Computed values

Formula; Space group; Case; Theory; Remark; Result
SiGe; R3m; Ga_Si center (next to 4 Si), 1 in 16; PBE; doubtful; avg. dopant–NN distance (4 neighbors) 2.415 Å
GeCr2SiTe6; R3; Sn_Cr center (site 1 of 2), 1 in 6; LDA; doubtful: the moment doesn't fit the electron count, so bands are partly filled on this k-mesh; "net spin magnetisation per cell 14.21 μ_B; maximum spin magnetic moment on a single atom 2.837 μ_B"
SrAl2Si2; P-3m1; Zn substituting for Al, 1 in 12; PBEsol; -; "length of lattice vector a 4.166 Å; unit-cell edge length c 7.363 Å; avg. dopant–NN distance (4 neighbors) 2.537 Å; relative change in mean atomic volume -0.101 %"
Ge2SnSiO8; P1; -; revPBE+D3(BJ); -; average electron effective mass 0.60 m₀